Computed values

We ran r2SCAN+rVV10//rev-vdW-DF2 on the elementary step CH$_{3}$CH(CH$_{3}$)OH* → CH$_{3}$C(CH$_{3}$)OH* + H* on EtCp-covered Ru(0001) (1.9 EtCp nm⁻²) (supercell area of 1.59 nm²) (remark: the same calculation in rev-vdW-DF2 missed its lab check on clean surfaces' barriers; the clean surface's cell may differ in width) and found that its energy of the transition state less that on the clean surface, both relative to the gas is 0.43 eV.
We ran r2SCAN+rVV10//rev-vdW-DF2 on the reaction MoF* → Mo* + F* on Mo(110) precovered with 10.7 F per nm² (supercell area of 1.12 nm²) (remark: the same calculation in rev-vdW-DF2 missed its lab check on clean surfaces' barriers; the layer has a lower arrangement that the search missed; the saddle has no imaginary mode on a rigid slab; the layer rearranges into a higher form than its reference, and a lower one may exist) and found that its energy of the transition state less that on the clean surface, both relative to the gas is 0.44 eV.
When scission of surface-bound Rh(CH$_{2}$CHCH)(CO)$_{2}$ into surface-bound Rh(CO)$_{2}$ and CH$_{2}$CHCH on Rh(111) predosed with O to 9.9 atoms/nm² (supercell area of 1.01 nm²) is calculated with rev-vdW-DF2 (remark: this method missed its lab check on clean surfaces' barriers; the layer rearranges into a higher form than its reference, and a lower one may exist; the search may have missed a lower arrangement of the layer; it binds differently on the clean surface; the clean surface's value is doubtful), the energy of the transition state less that on the clean surface, both relative to the gas is 3.34 eV.
We ran rev-vdW-DF2 on the reaction Ir(EtCp)(cod)* → Ir(cyclo[C(CHCH3)CHCHCHCH])(cod)* + H* on Ir(111) precovered with 5.6 NH per nm² (1.61 nm² cell, cod: 1,5-cyclooctadiene) (remark: this method missed its lab check on clean surfaces' barriers; the layer has a lower arrangement that the search missed; the layer rearranges into a lower form than its reference; the search may have missed a lower arrangement of the layer; it binds differently on the clean surface) and found that its energy of the transition state less that on the clean surface, both relative to the gas is 1.19 eV.